First-principles data

compound	symmetry	theory	atomic volume [Å³ per atom]
MgScZr2C	No. 123	MS-B86bl	19.6
PtAu3	P4/mmm	GGA-PBEsol	16.5